Computed values

WC run on ordered Hf0.5Ti0.5C in P4/nmm, neutral C interstitial, relative to the pure elements, supercell of 32 atoms (remark: doubtful: it includes the strain energy of another functional's geometry) finished: formation energy E_f = 2.68 eV